First-principles data

C6H5F3N2OS (Pnma) by r2SCAN+rVV10 => NN C–S separation 1.67 Å
C8H8CaO8 (P-1) by r2SCAN+rVV10 => V_zz(Ca) 1.33 ×10²¹ V/m², Ca quadrupolar asymmetry parameter η_Q 0.71, Ca quadrupolar coupling constant C_Q (absolute value) 1.31 MHz, highest NQR transition frequency for Ca 0.266 MHz